When an O atom (bonded to 2 In and 2 Zn; 3.82 Å from the defect) at an O vacancy (charge 0; the missing O was bonded to 1 In, 1 Ga and 1 Zn; nearest metals Ga at 1.5 Å, In at 1.9 Å, Zn at 3.0 Å, Zn at 3.4 Å and Zn at 3.7 Å) in reduced-density amorphous InGaZnO4 (ρ = 5.24 g cm⁻³) is calculated with DFT-r2SCAN (remark: such values missed their lab check; a learned potential made the glass), the ¹⁷O quadrupole coupling C_Q (eQV_zz/h) is 3.55 MHz and the quadrupolar asymmetry is 0.62.